Compound & Case & Theory & r_min(Ce–P), charge state q = 0 [Å] & Cerium displacement from the lattice site in the 0 charge state [Å] \\
\hline
zinc blende BP & Ce-on-B substitution & DD-RSH-CAM & 2.51 & 0.85 \\